Ta3W5 (space group Im-3m) | EAM (force field) | mixing energy relative to W and Ta in the Im-3m structure: -2.522 meV/atom | Poisson's ratio (Voigt–Reuss–Hill average): 0.305 | longitudinal wave speed cL in a polycrystal: 4.754 km s⁻¹ | isotropic aggregate VS: 2.516 km s⁻¹ | Debye characteristic temperature from elastic data: 328.8 K